When GaIn₂P₃ [I4̄m2] is calculated with r2SCAN meta-GGA (remark: without LO-TO splitting), the highest optical phonon frequency at Γ is 349 cm-1. We ran PBEsol+U+D3(BJ) on CuNa₅O₄ [C2/m] and found that its cell volume per atom is 13 Å³ per atom.